Calculated properties

tetragonal NiPd12Pt3 (P4/mmm) | r²SCAN | ħω_p: 5.34 eV | Fermi velocity vF (rms): 3.40 ×10⁵ m/s | bulk resistivity × electron mean free path: 7.80 ×10⁻¹⁶ Ω m² | ωp,min: 4.88 eV | plasma frequency along the direction where it is highest: 5.56 eV | electrical resistivity times electron mean free path (ρ·λ) for transport along the best axis: 7.17 ×10⁻¹⁶ Ω m²
rhombohedral YRh2PdGa4 (R-3m) | r²SCAN | ħω_p: 4.60 eV | Fermi velocity vF (rms): 5.57 ×10⁵ m/s | bulk resistivity × electron mean free path: 14.7 ×10⁻¹⁶ Ω m² | ωp,min: 2.77 eV | plasma frequency along the direction where it is highest: 5.28 eV | electrical resistivity times electron mean free path (ρ·λ) for transport along the best axis: 11.8 ×10⁻¹⁶ Ω m²
CrB-type PrNi | r²SCAN | ħω_p: 4.29 eV | Fermi velocity vF (rms): 4.52 ×10⁵ m/s | bulk resistivity × electron mean free path: 12.6 ×10⁻¹⁶ Ω m² | ωp,min: 3.04 eV | plasma frequency along the direction where it is highest: 5.08 eV | electrical resistivity times electron mean free path (ρ·λ) for transport along the best axis: 9.02 ×10⁻¹⁶ Ω m²
orthorhombic Ti3Ni3Pt2 (Pmmm) | r²SCAN | ħω_p: 3.78 eV | Fermi velocity vF (rms): 3.54 ×10⁵ m/s | bulk resistivity × electron mean free path: 13.4 ×10⁻¹⁶ Ω m² | ωp,min: 3.12 eV | plasma frequency along the direction where it is highest: 4.80 eV | electrical resistivity times electron mean free path (ρ·λ) for transport along the best axis: 8.43 ×10⁻¹⁶ Ω m²
triclinic KAg2MoCl8 (P-1) | r2SCAN+U+rVV10 | ħω_p: 0.40 eV | Fermi velocity vF (rms): 1.36 ×10⁵ m/s | bulk resistivity × electron mean free path: 481 ×10⁻¹⁶ Ω m² | ωp,min: 0.16 eV | plasma frequency along the direction where it is highest: 0.58 eV | electrical resistivity times electron mean free path (ρ·λ) for transport along the best axis: 245 ×10⁻¹⁶ Ω m²
tetragonal Rh4IrZn5 (P4/mmm) | r²SCAN | ħω_p: 6.99 eV | Fermi velocity vF (rms): 7.14 ×10⁵ m/s | bulk resistivity × electron mean free path: 7.68 ×10⁻¹⁶ Ω m² | ωp,min: 6.16 eV | plasma frequency along the direction where it is highest: 7.37 eV | electrical resistivity times electron mean free path (ρ·λ) for transport along the best axis: 6.86 ×10⁻¹⁶ Ω m²
orthorhombic RhCu2Zn4 (Cmmm) | r²SCAN | ħω_p: 5.43 eV | Fermi velocity vF (rms): 6.70 ×10⁵ m/s | bulk resistivity × electron mean free path: 11.9 ×10⁻¹⁶ Ω m² | ωp,min: 4.98 eV | plasma frequency along the direction where it is highest: 6.14 eV | electrical resistivity times electron mean free path (ρ·λ) for transport along the best axis: 9.61 ×10⁻¹⁶ Ω m²
triclinic Ta3NbAu (P-1) | r²SCAN | ħω_p: 3.02 eV | Fermi velocity vF (rms): 2.61 ×10⁵ m/s | bulk resistivity × electron mean free path: 15.3 ×10⁻¹⁶ Ω m² | ωp,min: 2.84 eV | plasma frequency along the direction where it is highest: 3.12 eV | electrical resistivity times electron mean free path (ρ·λ) for transport along the best axis: 14.2 ×10⁻¹⁶ Ω m²
Sr2Ni2Zn3 (C2/m) | r²SCAN | ħω_p: 3.98 eV | Fermi velocity vF (rms): 4.91 ×10⁵ m/s | bulk resistivity × electron mean free path: 16.1 ×10⁻¹⁶ Ω m² | ωp,min: 2.98 eV | plasma frequency along the direction where it is highest: 4.48 eV | electrical resistivity times electron mean free path (ρ·λ) for transport along the best axis: 13.4 ×10⁻¹⁶ Ω m²
BaNi4P2 (R-3m) | r²SCAN | ħω_p: 4.13 eV | Fermi velocity vF (rms): 3.31 ×10⁵ m/s | bulk resistivity × electron mean free path: 11.0 ×10⁻¹⁶ Ω m² | ωp,min: 2.72 eV | plasma frequency along the direction where it is highest: 4.68 eV | electrical resistivity times electron mean free path (ρ·λ) for transport along the best axis: 9.17 ×10⁻¹⁶ Ω m²
monoclinic La4GeSeS2 (P2/m) | r2SCAN+rVV10 | ħω_p: 3.64 eV | Fermi velocity vF (rms): 5.98 ×10⁵ m/s | bulk resistivity × electron mean free path: 23.0 ×10⁻¹⁶ Ω m² | ωp,min: 3.47 eV | plasma frequency along the direction where it is highest: 3.85 eV | electrical resistivity times electron mean free path (ρ·λ) for transport along the best axis: 20.8 ×10⁻¹⁶ Ω m²
hexagonal BaNi3Zn2 (P6/mmm) | r²SCAN | ħω_p: 4.40 eV | Fermi velocity vF (rms): 5.73 ×10⁵ m/s | bulk resistivity × electron mean free path: 15.2 ×10⁻¹⁶ Ω m² | ωp,min: 3.07 eV | plasma frequency along the direction where it is highest: 6.26 eV | electrical resistivity times electron mean free path (ρ·λ) for transport along the best axis: 8.22 ×10⁻¹⁶ Ω m²
monoclinic Ca3Zn4Ge2 (C2/m) | r²SCAN | ħω_p: 3.68 eV | Fermi velocity vF (rms): 6.25 ×10⁵ m/s | bulk resistivity × electron mean free path: 24.0 ×10⁻¹⁶ Ω m² | ωp,min: 2.89 eV | plasma frequency along the direction where it is highest: 4.25 eV | electrical resistivity times electron mean free path (ρ·λ) for transport along the best axis: 17.5 ×10⁻¹⁶ Ω m²
SrMnAsO6 (P312) | r2SCAN+U | ħω_p: 0.46 eV | Fermi velocity vF (rms): 0.81 ×10⁵ m/s | bulk resistivity × electron mean free path: 198 ×10⁻¹⁶ Ω m² | ωp,min: 0.39 eV | plasma frequency along the direction where it is highest: 0.49 eV | electrical resistivity times electron mean free path (ρ·λ) for transport along the best axis: 176 ×10⁻¹⁶ Ω m²
tetragonal Zr4CuAl (I422) | r²SCAN | ħω_p: 2.22 eV | Fermi velocity vF (rms): 2.45 ×10⁵ m/s | bulk resistivity × electron mean free path: 27.2 ×10⁻¹⁶ Ω m² | ωp,min: 2.12 eV | plasma frequency along the direction where it is highest: 2.41 eV | electrical resistivity times electron mean free path (ρ·λ) for transport along the best axis: 27.0 ×10⁻¹⁶ Ω m²
hexagonal ordered MnSb0.5As0.5 (P-6m2) | r²SCAN | ħω_p: 4.65 eV | Fermi velocity vF (rms): 6.20 ×10⁵ m/s | bulk resistivity × electron mean free path: 15.3 ×10⁻¹⁶ Ω m² | ωp,min: 4.52 eV | plasma frequency along the direction where it is highest: 4.71 eV | electrical resistivity times electron mean free path (ρ·λ) for transport along the best axis: 15.2 ×10⁻¹⁶ Ω m²